Simulation summary

Ta3BrCl7, sheet / PET-OMAD-S (machine-learned potential) (remark: doubtful: the cell and its end members may not have kept one structure) / energy of mixing from Ta3Br8 and Ta3Cl8 as such sheets -0.175 meV/atom